At the GGA-PBEsol level, the Os-Ta-Ga compound Os2TaGa (space group Fm-3m) shows a volume per atom of 14.7 Å^3/atom.

At the r²SCAN level, calcium vanadium oxide (CaV4O11) (space group C2/m) shows a volume per atom of 14.1 Å^3/atom.

At the r²SCAN+U level, Ni2O(O2) (space group R-3m) shows a volume per atom of 9.3 Å^3/atom.

According to rev-vdW-DF2, iridium silicide (IrSi2) (space group Cmce) has a volume per atom of 15.1 Å^3/atom.